Computed values

pristine TiN(100), reaction C4H10N* + H2 → BuNH2 + H* at a full inhibitor layer of butylamine (bound by BuNH2 → C4H10N* + ½ H2; 5.6 per nm²), in-plane cell area 1.78 nm² | r2SCAN+rVV10 | Bader charge of the reacting Ti atom at the transition state: 2.01 e | Bader charge of the reacting N atom at the transition state: -1.18 e